2H-WSe2 [P63/mmc], Ta on W's site next to a vacancy of W
functional: HSE06
remark: Ta_W–v_W(-3) may not be converged
complex binding energy (n-type limit, EF = Ec, energy cost of separating the pair): -0.49 eV

baddeleyite-type HfO2, In_Hf-In_Hf associate
functional: HSE06
complex binding energy (EF = Ev + Eg/2, energy cost of separating the pair): -0.17 eV
complex binding energy (n-type limit, EF = Ec, energy cost of separating the pair): -0.17 eV
complex binding energy (neutral defects, energy cost of separating the pair): 1.28 eV